{"formula": "orthophosphoric acid (H3PO4)", "sg": "Cm, monoclinic", "case": "at 1 GPa", "xc": "r2SCAN+D4", "remark": "doubtful", "hole effective mass (harmonic mean over directions) [m_e]": 2.850}
{"formula": "carbon bisulfide (CS2)", "sg": "Pbcn, orthorhombic", "xc": "DFT (LDA)", "hole effective mass (harmonic mean over directions) [m_e]": 1.489}
{"formula": "CBrN", "sg": "Pmmn, orthorhombic", "case": "at 1.5 GPa", "xc": "PBEsol+D3(BJ)", "remark": "doubtful", "hole effective mass (harmonic mean over directions) [m_e]": 1.293}
{"formula": "LiLa2FeO6", "sg": "R-3", "case": "+1.5% uniaxial strain along [0001], other dimensions held", "xc": "DFT (PBEsol)", "remark": "not the ground state; doubtful", "hole effective mass (harmonic mean over directions) [m_e]": 1.333}
{"formula": "carbon diselenide (CSe2)", "sg": "Cmce, orthorhombic", "case": "at 3 GPa", "xc": "HLE16", "hole effective mass (harmonic mean over directions) [m_e]": 0.754}
{"formula": "In3Al2Sb4As", "sg": "Imm2, orthorhombic", "xc": "mBEEF", "hole effective mass (harmonic mean over directions) [m_e]": 0.090}
{"formula": "NaHCl2", "sg": "Pnnm", "case": "+3% uniaxial strain along [010]", "xc": "TASK", "hole effective mass (harmonic mean over directions) [m_e]": 1.895}
{"formula": "Ag2GaAsSe4", "sg": "I-4, tetragonal", "xc": "AM05", "hole effective mass (harmonic mean over directions) [m_e]": 0.622, "median photon energy of the optical transitions [eV]": 2.758}
{"formula": "MgHg2Be2S5", "sg": "I-4m2", "xc": "DFT (r2SCAN)", "hole effective mass (harmonic mean over directions) [m_e]": 0.498}
{"formula": "CO2", "sg": "Pbcn", "case": "at 4.5 GPa", "xc": "HSE06+D3", "remark": "doubtful", "hole effective mass (harmonic mean over directions) [m_e]": 2.216}
{"formula": "Sc5GaN6", "sg": "C2/m, monoclinic", "case": "+3% biaxial strain in the (001) plane", "xc": "DFT (PBEsol)", "remark": "doubtful: the gap is so narrow that the bands may be inverted", "hole effective mass (harmonic mean over directions) [m_e]": 0.396}
{"formula": "C2H2BClF3N", "sg": "P-1, triclinic", "case": "at 1.5 GPa", "xc": "r2SCAN+D3(BJ)", "remark": "doubtful: two programs disagree under rVV10", "hole effective mass (harmonic mean over directions) [m_e]": 4.251}
{"formula": "Cd3AsCl2Br", "sg": "Pm", "xc": "v2-sregTM", "hole effective mass (harmonic mean over directions) [m_e]": 0.282}
{"formula": "Ca2Ti2SnO8", "sg": "C2/m", "case": "-1.5% uniaxial strain along [001]", "xc": "DFT (LDA)", "remark": "doubtful", "hole effective mass (harmonic mean over directions) [m_e]": 2.839}
{"formula": "BaNa2GeSSe3", "sg": "Cm, monoclinic", "case": "+1% biaxial strain in the (001) plane", "xc": "DFT (r2SCAN)", "hole effective mass (harmonic mean over directions) [m_e]": 1.077, "E_strain [meV per atom]": 0.730, "average in-plane stress (tensile positive) [GPa]": 0.564}
{"formula": "Cs2PdTeO6", "sg": "P-3m1, trigonal", "xc": "revTPSS", "remark": "doubtful", "hole effective mass (harmonic mean over directions) [m_e]": 5.629}
{"formula": "La2Hf2O5Se2", "sg": "I4/mmm", "case": "+0.75% biaxial strain in the (001) plane", "xc": "DFT (PBEsol)", "hole effective mass (harmonic mean over directions) [m_e]": 0.536, "E_strain [meV per atom]": 1.294, "average in-plane stress (tensile positive) [GPa]": 1.636}
{"formula": "C3H3BrN2O3", "sg": "P21/m", "case": "+1% biaxial strain in the (001) plane, other dimensions held", "xc": "DFT (LDA)", "remark": "doubtful", "hole effective mass (harmonic mean over directions) [m_e]": 2.996}
{"formula": "K2HgSiSe4", "sg": "I-42m", "xc": "DFT (LDA)", "hole effective mass (harmonic mean over directions) [m_e]": 0.945}
{"formula": "Mg4SnSe5", "sg": "R-3m, rhombohedral", "case": "+2.25% shear strain between [0001] and [11-20]", "xc": "DFT (PBEsol)", "hole effective mass (harmonic mean over directions) [m_e]": 0.577, "E_strain [meV per atom]": 1.469, "shear stress σs [GPa]": 0.970}
{"formula": "NaAgI6", "sg": "P-1, triclinic", "xc": "DFT (r2SCAN)", "remark": "doubtful", "hole effective mass (harmonic mean over directions) [m_e]": 0.957}
{"formula": "Be2Si2PAs3", "sg": "C2", "xc": "mTASK", "hole effective mass (harmonic mean over directions) [m_e]": 0.257, "median photon energy of the optical transitions [eV]": 6.007}
{"formula": "PbZrO3", "sg": "Amm2", "xc": "DFT (PBEsol)", "hole effective mass (harmonic mean over directions) [m_e]": 0.577}
{"formula": "KB2AsO6", "sg": "R-3, rhombohedral", "case": "on the lattice of KB2SbO6", "xc": "DFT (r2SCAN)", "remark": "doubtful", "hole effective mass (harmonic mean over directions) [m_e]": 3.265}